formula & symmetry & system & method & remark & γ$_{surf}$ [J m⁻²] \\
\hline
PdLi$_2$O$_3$ (131) & No. 12 & - & r²SCAN & - & 1.3 \\
SnYGe (041) & No. 63 & - & r²SCAN & - & 0.8 \\
layered RhLiO$_2$ (0001) & - & terminated at a different atomic plane & r²SCAN+rVV10 & may be polar & 2.2 \\
Rb2Yb5Si12 & P-4m2 & (001) surface & r²SCAN+rVV10 & - & 0.1 \\
ThPd$_3$Se$_4$ (221) & No. 223 & - & r²SCAN+rVV10 & perhaps lowered by a distortion & 0.9 \\
TaNaF$_6$ (11$\bar{2}$6) & No. 148 & - & r²SCAN+rVV10 & - & 0.3 \\
Ir$_2$BaP$_2$ (001) & No. 139 & - & r²SCAN+rVV10 & - & 0.9 \\
RhCaSi (100) & No. 14 & - & r²SCAN & - & 0.7 \\
AlBaSi (001) & No. 129 & - & GGA-PBE & - & 0.2 \\
Rh2Si & Pnma & (001) surface & r²SCAN & - & 2.2 \\
Os$_2$BaB$_2$ (001) & No. 139 & terminated at a different atomic plane & r²SCAN & - & 1.1 \\
half-Heusler PdYSb (100) & - & - & r²SCAN+rVV10 & - & 1.3 \\